{"formula": "TaNbPSbS2", "sg": "Cm", "case": "1 + 1 superlattice", "xc": "GGA-PBE", "mass per unit volume [g/cm³]": 6.976, "mean nearest-neighbor separation [angstrom]": 2.514, "lattice constant a [angstrom]": 8.829, "unit cell dimension b [angstrom]": 3.316, "c-axis length [angstrom]": 8.046, "conventional unit cell angle β [deg]": 97.44}
{"formula": "ZrN", "sg": "P6_3/mmc, #194", "xc": "GGA-PBEsol", "density of states within about 0.4 eV of the Fermi energy [states/eV per atom]": 0.369}
{"formula": "FeCoB2", "sg": "Pmn21", "xc": "SevenNet-0 (machine-learned potential)", "enthalpy of formation [eV/atom]": -0.4}
{"formula": "NbWAl10", "sg": "P321, #150", "case": "superlattice with 2/2 periodicity", "xc": "PET-MAD-S 1.6 (machine-learned potential)", "incompressibility [GPa]": 112}
{"formula": "rhodochrosite (MnCO3)", "sg": "R-3c", "xc": "GGA-PBEsol", "remark": "not the ground state", "net magnetization [μ_B/atom]": 1.0}
{"formula": "PdBrCl", "sg": "Cc", "case": "1 + 1 superlattice", "xc": "LDA", "electron effective mass m* [m0]": 0.62}
{"formula": "paraelectric LiTaO3", "xc": "GGA-PBEsol", "enthalpy of formation [eV/atom]": -2.7, "lab value": "LiTaO3 (hexagonal, R3c): formation enthalpy = -1419.2 kJ/mol (298 K)"}
{"formula": "ordered TiZrSi0.5Ge0.5", "sg": "Amm2, #38", "case": "superlattice with 1/1 periodicity", "xc": "PET-OMAD-S (machine-learned potential)", "V/N [Å3/atom]": 18}
{"formula": "Sn", "sg": "P6_3/mmc, #194", "xc": "r²SCAN", "mass per unit volume [g/cm³]": 7.227, "mean nearest-neighbor separation [angstrom]": 3.376, "lattice constant a [angstrom]": 3.382, "c-axis length [angstrom]": 11.02, "mean nearest-neighbour (NN) distance of tin for a coordination number of 12 [angstrom]": 3.379, "lab value": "Sn (white tin (tetragonal), I41/amd): density = 7.31 g/cm³"}
{"formula": "PbHgTe2", "case": "two-dimensional crystal, bilayer, 0° twist, Te at the hollow site", "xc": "LDA", "remark": "doubtful", "electron affinity χ [eV]": 5.0}
{"formula": "HfNbCN", "sg": "P3m1", "xc": "PET-OMAD-S (machine-learned potential)", "C44 [GPa]": 118.7, "frequency of the highest optical mode at Γ in the computed cell [cm⁻¹]": 715.9, "Poisson's ratio (Hill)": 0.264, "polycrystalline P-wave velocity [km s⁻¹]": 6.469, "transverse acoustic velocity vT in polycrystalline form [km s⁻¹]": 3.661, "elastic-constant Debye temperature TD [K]": 541.7}
{"formula": "ordered Al0.5Ga0.5As", "sg": "P3m1, #156", "case": "superlattice with 2/2 periodicity", "xc": "GFN1-xTB (tight binding)", "arithmetic mean of the Voigt and Reuss shear moduli [GPa]": 29.26, "polycrystalline Young's modulus (Hill) [GPa]": 75.73}